| formula | system | method | remark | mean static permittivity (at fixed strain) | lowest principal static permittivity (at fixed strain) | middle principal static permittivity (at fixed strain) | highest principal static permittivity (at fixed strain) |
|---|---|---|---|---|---|---|---|
| La-doped tetragonal (P42/nmc) ZrO2 with La on 12.5% of cation sites and compensating vacancies on 3.12% of O sites | stress-free, one quasi-random Zr28La4O62 cell | HSE06 | the same calculation in r2SCAN+rVV10 missed its lab check; the tetragonal cell is distorted, and is tetragonal only on average | 36.7 | 26.0 | 34.3 | 50.0 |